First-principles data

Calculations on the reaction [C2H2N3]* + MoO2Cl2 → Cl* + [C2H2N3]MoO2Cl at a full inhibitor layer of 1,2,4-triazole (bound by triazole + OH* → C2H2N3* + H2O; 3.4 per nm²) on amorphous SiO2 with 4.1 OH per nm² (1.45 nm² cell) with r2SCAN+rVV10 (remark: not checked against measurements; from a constrained structure, not a true saddle; one patch of a glass that a learned potential made; the slab has a lower form) yield a saddle-point energy relative to the isolated reactants of 0.68 eV and an activation barrier from the adsorbed state of 1.76 eV.
With optB88-vdW//r2SCAN+rVV10, we obtain for the reaction Mo(NtBu)2(NMe2)2 → Mo(NtBu)2(NMe2)* + NMe2* (Mo(NtBu)2(NMe2)2 = bis(tert-butylimido)bis(dimethylamido)molybdenum) at a full inhibitor layer of ethanol (bound by EtOH → C2H5O* + ½ H2; 6.7 per nm²) on bare (110) face of tungsten (1.48 nm² supercell) (remark: not checked against measurements; a higher saddle may lie on the way; an unconfirmed saddle; the inhibitors move aside, over an unknown barrier) a saddle-point energy relative to the isolated reactants of 3.19 eV, an activation barrier from the adsorbed state of 4.26 eV and a shift of the transition-state energy by the inhibitor, inhibited less uninhibited surface, each at its best site of 7.98 eV.
With optB88-vdW//r2SCAN+rVV10, we obtain for the reaction N-H* + MoCl5 → N-MoCl4* + HCl at a full inhibitor layer of octylphosphonic acid (bound by OctPO3H2 + NH2* → PC8H18O3* + NH3; 4.3 per nm²), less one molecule per cell, on NH2/NH-terminated amorphous Si3N4 (4.3 NH2/nm², 4.3 NH/nm²) (1.16 nm² supercell) (remark: not checked against measurements; a higher saddle may lie on the way; from a constrained structure, not a true saddle; its edge-sharing tetrahedra may be unusually reactive; one patch of a glass that a learned potential made; the reference layer relaxed to a lower form; the slab has a lower form) a saddle-point energy relative to the isolated reactants of 2.89 eV, an activation barrier from the adsorbed state of 3.60 eV and a shift of the transition-state energy by the inhibitor, inhibited less uninhibited surface, each at its best site of 3.91 eV.
Calculations on the reaction RuO4 → RuO3* + O* at a full inhibitor layer of bis(dimethylamino)dimethylsilane (bound by SiMe2(NMe2)2 → SiC6H17N2* + ½ H2; 1.9 per nm²), less one molecule per cell, on bare (0001) face of ruthenium (1.57 nm² supercell) with optB88-vdW//r2SCAN+rVV10 (remark: not checked against measurements; an unconfirmed saddle) yield a saddle-point energy relative to the isolated reactants of -5.07 eV and a shift of the transition-state energy by the inhibitor, inhibited less uninhibited surface, each at its best site of -0.51 eV.
With rev-vdW-DF2//r2SCAN+rVV10, we obtain for the reaction O-H* + MoO2Cl2 → O-MoO2Cl* + HCl at a full inhibitor layer of isopropanol (bound by iPrOH + OH* → C3H7O* + H2O; 3.6 per nm²) on a-Al2O3 slab with 7.2 surface OH per nm² (1.11 nm² supercell) (remark: not checked against measurements; one patch of a glass that a learned potential made; the slab has a lower form) a saddle-point energy relative to the isolated reactants of 0.26 eV, an activation barrier from the adsorbed state of 0.57 eV, a reaction energy before product desorption, relative to the separated reactants of 0.15 eV and a reaction energy between isolated reactants and isolated products of 0.20 eV.
Calculations on the reaction O-H* + Hf(OtBu)4 → O-Hf(OtBu)3* + tBuOH (Hf(OtBu)4 = tetrakis(tert-butoxo)hafnium) at a full inhibitor layer of butylphosphonic acid (bound by BuPO3H2 + OH* → PC4H10O3* + H2O; 3.3 per nm²) on a-HfO2 slab with 6.7 surface OH per nm² (1.19 nm² supercell) with HSE06-D3(BJ)//r2SCAN+rVV10 (remark: not checked against measurements; from a constrained structure, not a true saddle; one patch of a glass that a learned potential made; other bonds change too) yield a saddle-point energy relative to the isolated reactants of 6.37 eV and a shift of the transition-state energy by the inhibitor, inhibited less uninhibited surface, each at its best site of 8.50 eV.